DFT results

1. triclinic C10H14MgN4O8 (P-1): r²SCAN+rVV10 bulk over shear modulus 2.12, longitudinal sound speed 4.43 km/s, transverse sound speed 2.38 km/s, mean sound speed 2.66 km/s, Debye temperature 381 K, minimum lattice thermal conductivity 1.2 W/(m K)
2. GdVO4 (I41/a): r2SCAN bulk over shear modulus 2.47, longitudinal sound speed 6.14 km/s, transverse sound speed 3.15 km/s, mean sound speed 3.53 km/s, Debye temperature 456 K, minimum lattice thermal conductivity 1.3 W/(m K)
3. Cr2ZrTaO8 (Cmmm): r²SCAN+U (remark: metallic, and in good metals electrons carry most of the heat) bulk over shear modulus 2.08, longitudinal sound speed 7.67 km/s, transverse sound speed 4.15 km/s, mean sound speed 4.63 km/s, Debye temperature 619 K, minimum lattice thermal conductivity 1.8 W/(m K)
4. rhombohedral S3SeTaTl3 (R3m): r²SCAN+rVV10 bulk over shear modulus 3.09, longitudinal sound speed 2.35 km/s, transverse sound speed 1.12 km/s, mean sound speed 1.26 km/s, Debye temperature 122 K, minimum lattice thermal conductivity 0.27 W/(m K)